crystal & symmetry & case & method & remark & result \\
\hline
NbB$_2$ & P6/mmm, No. 191 & tungsten in an interstitial position ($\mathrm{W_{i}}$) & PBEsol on r2SCAN geometries & not checked against measurements; it pushes an atom of B off its site & solution energy (against bulk W) 10.65 eV \\
ZrN & Fm-3m, No. 225 & scandium incorporated on the zirconium sublattice (ScZr) & optB86b-vdW on r2SCAN geometries & not checked against measurements & solution energy (against bulk Sc and bulk Zr) -0.58 eV \\
RhSi & Pnma & Pt on Rh's site, rich limits set by the pure elements or spontaneous vacancies, ignoring other compounds & optB86b-vdW on r2SCAN geometries & not checked against measurements & solution energy (Rh-rich, Pt from bulk Pt) 0.16 eV; solution energy (Si-rich, Pt from bulk Pt) -1.41 eV \\
N$_{3}$Ta$_{4}$ & I4/mmm, no. 139 & nitrogen-site silver, NaCl-type lattice with ordered vacancies, most favourable of the nonequivalent sites & optB86b-vdW on r2SCAN geometries & not checked against measurements & solution energy (against bulk Ag and N2) 8.77 eV \\
TaN & P-62m, No. 189 & copper incorporated on the tantalum sublattice (CuTa), most stable of the symmetry-inequivalent sites, chemical-potential limits from the pure elements or the onset of spontaneous vacancies, other compounds neglected & PBEsol on r2SCAN geometries & not checked against measurements; may not be converged with the cell's size & solution energy (Ta-rich, Cu from bulk Cu) 3.40 eV; solution energy (N-rich, Cu from bulk Cu) 0.71 eV \\
Ta$_4$N$_5$ & I4/m, No. 87 & zinc incorporated on the tantalum sublattice (ZnTa) & r²SCAN & not checked against measurements & solution energy (against bulk Zn and bulk Ta) 2.59 eV \\
AlRu & Pm-3m, No. 221 & rhodium incorporated on the ruthenium sublattice (RhRu), element-rich limits at μ$_i$ = μ$_i$(pure element) or where a vacancy formation energy reaches zero, other compounds neglected & RPBE on r2SCAN geometries & not checked against measurements & solution energy (Ru-rich, Rh from bulk Rh) -1.00 eV; solution energy (Al-rich, Rh from bulk Rh) -2.26 eV \\
Hf & P6$_3$/mmc, No. 194 & substitutional bismuth atom (BiHf) & optB86b-vdW on r2SCAN geometries & not checked against measurements & solution energy (against bulk Bi) -0.04 eV \\
NiSi$_2$ & Fm-3m, No. 225 & platinum incorporated on the nickel sublattice (PtNi), element-rich limits at μ$_i$ = μ$_i$(pure element) or where a vacancy formation energy reaches zero, other compounds neglected & optB86b-vdW on r2SCAN geometries & not checked against measurements & solution energy (Ni-rich, Pt from bulk Pt) 0.07 eV; solution energy (Si-rich, Pt from bulk Pt) -0.91 eV \\
Ti$_5$Si$_3$ & P6$_3$/mcm, No. 193 & vanadium incorporated on the silicon sublattice & optB86b-vdW on r2SCAN geometries & not checked against measurements & solution energy (against bulk V and bulk Si) 2.93 eV \\
NbSi2 & P6222 & Fe on Nb's site, rich limits set by the pure elements or spontaneous vacancies, ignoring other compounds & optB86b-vdW on r2SCAN geometries & not checked against measurements & solution energy (Nb-rich, Fe from bulk Fe) 1.84 eV; solution energy (Si-rich, Fe from bulk Fe) 0.25 eV \\
TaB$_2$ & P6/mmm, No. 191 & chlorine trapped by the tantalum vacancy, Cl adjacent to 10 B and 2 Ta, including the cost of creating the Ta vacancy, relative to gas-phase Cl$_2$ and pure tantalum & r2SCAN+rVV10 on rescaled r2SCAN geometries & not checked against measurements; the real crystal is probably full of vacancies, unlike this ideal one & solution energy (without zero-point energy) 6.76 eV; solution energy (with zero-point energy from r2SCAN) 6.80 eV \\
TiSi$_2$ & Cmcm, No. 63 & chlorine trapped by the silicon vacancy, symmetry-distinct Si site of lowest energy, 4 Cl–Ti and 8 Cl–Si contacts, vacancy creation included, Cl$_2$ gas and elemental Si as reservoirs & r2SCAN+rVV10 on rescaled r2SCAN geometries & not checked against measurements & solution energy (without zero-point energy) 2.15 eV; solution energy (with zero-point energy from r2SCAN) 2.17 eV \\
Pt & Fm-3m, No. 225 & vacancy-trapped sulfur, S coordinated by 8 Pt, vacancy formation energy included, S referenced to gas-phase S$_2$ & PBEsol on rescaled r2SCAN geometries & not checked against measurements; run without spin, though r2SCAN would give the crystal moments & solution energy (without zero-point energy) 0.27 eV; solution energy (with zero-point energy from r2SCAN) 0.29 eV \\
additional magnesium atom in an a-C:H matrix with 36 atomic percent hydrogen & - & total cell charge 0, mean over cells of the lowest-energy site & PBEsol on r2SCAN geometries & not checked against measurements; the glass is a bond-switching model; the glass settled further in some cells & solution energy (against bulk Mg) 1.15 eV; solution energy (against a free Mg atom) -0.56 eV \\
AlRh & Pm-3m, No. 221 & helium trapped by the aluminum vacancy, He with 8 Rh and 6 Al neighbors, including vacancy formation, chemical potentials from gaseous He and pure Al & PBEsol on rescaled r2SCAN geometries & not checked against measurements & solution energy (without zero-point energy) 3.76 eV; solution energy (with zero-point energy from r2SCAN) 3.85 eV \\
Ti2AlN & P63/mmc & C trapped at a vacancy of Al, C next to 3 Ti and 2 Al, including the vacancy's formation, C taken from diamond, removed Al referred to the pure element & PBEsol on rescaled r2SCAN geometries & not checked against measurements; a site further from the vacancy may bind it more & solution energy (without zero-point energy) 3.84 eV \\
MoN & Pnma, No. 62 & osmium incorporated on the molybdenum sublattice (OsMo) & optB86b-vdW on r2SCAN geometries & not checked against measurements; the perfect host can distort, which makes this less sure & solution energy (against bulk Os and bulk Mo) 2.61 eV \\
IrAl & Pm-3m & Bi substitutional on Ir & r²SCAN & not checked against measurements; the ideal crystal is unstable in this method; may not be converged with the cell's size & solution energy (against bulk Bi and bulk Ir) 6.92 eV \\
vitreous LaAlO$_3$ & - & one Kr atom, guest in the most stable position of one cell, its centre 2.52 Å from the nearest atom of the empty glass, nearest guest–host pair Kr–O at 2.76 Å & r2SCAN+rVV10 & not checked against measurements; a learned potential made the glass & solution energy (from the free gas, negative if bound) 1.26 eV; zero-point correction to the solution energy 0.02 eV \\
amorphous Al$_2$SiO$_5$ with one added Mo atom & - & total cell charge 0, mean over cells of the lowest-energy site & DD-PBE0 on r2SCAN geometries & not checked against measurements; a learned potential made the glass; this method may prefer other sites & solution energy (against a free Mo atom) -1.52 eV \\
Al$_3$Ni$_2$ & P-3m1, No. 164 & boron trapped by the nickel vacancy, B coordinated by 8 Al and 3 Ni, vacancy formation energy included, B from B$_2$H$_6$ releasing H$_2$, removed Ni referenced to elemental Ni & r²SCAN & not checked against measurements & solution energy (without zero-point energy) 2.65 eV; solution energy (with zero-point energy) 2.26 eV \\
Nb$_2$N & P-31m, No. 162 & bismuth incorporated on the nitrogen sublattice (BiN), most stable of the symmetry-inequivalent sites & optB86b-vdW on r2SCAN geometries & not checked against measurements & solution energy (against bulk Bi and N2) 10.66 eV \\
Ni2Si & Pnma & Ca on Ni's site, the lowest of the inequivalent sites & r²SCAN & not checked against measurements & solution energy (against bulk Ca and bulk Ni) 2.79 eV \\
NbN & P-6m2, No. 187 & iridium incorporated on the niobium sublattice (IrNb) & r²SCAN & not checked against measurements & solution energy (against bulk Ir and bulk Nb) 4.72 eV \\
Mo$_3$Si & Pm-3n, No. 223 & silver incorporated on the molybdenum sublattice (AgMo) & r²SCAN & not checked against measurements & solution energy (against bulk Ag and bulk Mo) 3.19 eV \\
Ir & Fm-3m, No. 225 & substitutional cadmium atom (CdIr) & PBEsol on r2SCAN geometries & not checked against measurements & solution energy (against bulk Cd) 1.11 eV \\
V$_2$N & P-31m, No. 162 & antimony incorporated on the nitrogen sublattice ($\mathrm{Sb_{N}}$), most stable of the symmetry-inequivalent sites, chemical-potential limits from the pure elements or the onset of spontaneous vacancies, other compounds neglected & RPBE on r2SCAN geometries & not checked against measurements & solution energy (V-rich, Sb from bulk Sb) 5.62 eV; solution energy (N-rich, Sb from bulk Sb) 8.17 eV \\
Zr & P63/mmc & Ca on Zr's site & r²SCAN & not checked against measurements & solution energy (against bulk Ca) 1.07 eV \\
amorphous TeO$_2$ with one added Mo atom & - & +2 charge state, Fermi level at the middle of the gap, averaged over supercells using the most stable site in each & r²SCAN & not checked against measurements; a learned potential made the glass & solution energy (against bulk Mo) -1.27 eV; solution energy (against a free Mo atom) -6.88 eV \\
IrO2 & P42/mnm & Pt on Ir's site & r²SCAN & not checked against measurements & solution energy (against bulk Pt and bulk Ir) 1.11 eV \\
Ta$_2$N & P-31m, No. 162 & carbon trapped by the tantalum vacancy, 5 Ta adjacent to C, host N shifted off the ideal sites, including the cost of creating the vacancy, C supplied by CH$_4$ with H$_2$ evolution, pure Ta as reference for the removed atom & r²SCAN & not checked against measurements & solution energy (without zero-point energy) 3.28 eV; solution energy (with zero-point energy) 2.73 eV \\